First-principles data

- LiMg2F5 in C2/m: r2SCAN+U density 2.96 g/cm³
- IrGaSi in #216: PBE density 9.71 g/cm³, energy above competing phases 138 meV/atom, cohesive energy 5.22 eV/atom, states at Fermi level 0.58 per eV per atom
- titanium trihydride in #225: r2SCAN density 3.76 g/cm³, energy above competing phases 230 meV/atom, states at Fermi level 0.37 per eV per atom
- NaLaS2 in I41/amd: r2SCAN density 3.67 g/cm³, energy above competing phases -59 meV/atom, cohesive energy 4.86 eV/atom